Ti2NbMo (C2/m) by r2SCAN meta-GGA → Ti 3d orbital occupancy per atom 2.8, occupied Ti 3d band center relative to the Fermi level -1.20 eV, Nb 4d orbital occupancy per atom 4.4, occupied Nb 4d band center relative to the Fermi level -1.84 eV, Mo 4d orbital occupancy per atom 5.4, occupied Mo 4d band center relative to the Fermi level -1.95 eV